When a complex of a Sc-on-Al substitution and a Ca-on-Al substitution in AlN (charge +1, spin 1, about Cs symmetry, nucleus: Al with 4 N at 1.85 to 1.91 Å, 1.91 Å from the atom with the most spin, mean of 2 alike) is calculated with PBEsol on HSE06 geometries (remark: the isotropic part lacks core polarization), the isotropic hyperfine parameter a for ²⁷Al is -9.75 MHz and the axial part b of the aluminum-27 hyperfine interaction (A∥ = A_iso + 2b) is 0.19 MHz.